Computed values

Sc2RuIn (space group #123), P = 1.5 GPa; r2SCAN (remark: without LO-TO splitting); highest optical phonon frequency at Γ: 303 1/cm
Zr2AgAl (space group #123); HISS; min. optical phonon freq. at Γ (imag. as negative): 111.5 1/cm
GaSc3Se3Te3 (space group #6); HSE06; calculated direct gap E_g,dir: 1.302 eV
Ca2Pt2Ga (space group #71); BEEF-vdW; DOS near E_F (about ±0.2 eV): 0.446 states/eV per atom
ZrMoS4 (space group #59), uniaxially strained by +1.2% along [100]; GFN1-xTB (tight binding) (remark: doubtful: it relaxed to a cell whose proportions differ from the given one's by over 8%); mean atomic volume: 19.6 Å3/atom
CrC4 (space group #128); PBEsol; DOS near E_F (about ±0.4 eV): 0.366 states/eV per atom; electron spin polarization in an energy window around E_F: 33.81 %; maximum zone-centre phonon frequency ω_max of the modelled cell: 1522 1/cm; maximum local spin moment: 2.286 μ_B
Pb7C3 (space group #44); SG4; DOS near E_F (about ±0.2 eV): 0.414 states/eV per atom
Ca4TaNbN6 (space group C2); r2SCAN; CBM effective mass: 0.38 m₀
Ba2N2H (space group C2/c), +2% biaxial strain in the (001) plane; PBEsol (remark: without LO-TO splitting); highest optical phonon frequency at Γ: 1327 1/cm
VMoC2 (space group #160); RPA@r2SCAN; ΔE_f: -0.29 eV atom⁻¹
Cu3VS3Se (space group #160); AM05; mean atomic volume: 19.6 Å3/atom
MnCoPtNi (space group #2); PBEsol; mean atomic volume: 11.9 Å3/atom
NaMgSb (space group #216); LDA (remark: without LO-TO splitting); highest optical phonon frequency at Γ: 210 1/cm
L12 MnNi3 (space group #221); r2SCAN; cell length a: 3.548 Å; D_calc: 8.589 g cm⁻³; mean distance to the closest neighbouring atom: 2.509 Å; minimum first-shell distance around Ni: 2.509 Å; distance from nickel to the furthest atom in its first coordination sphere: 2.509 Å [lab value: a = 3.58 Å (cP4)]
Y3CuPd2In3 (space group #174); TM; DOS near E_F (about ±0.4 eV): 0.610 states/eV per atom; alloy formation enthalpy from the P-62m parent compounds YCuIn and YPdIn: 7.653 meV atom⁻¹
TaNbPt2 (space group #12); r2SCAN; min. optical phonon freq. at Γ (imag. as negative): 68.61 1/cm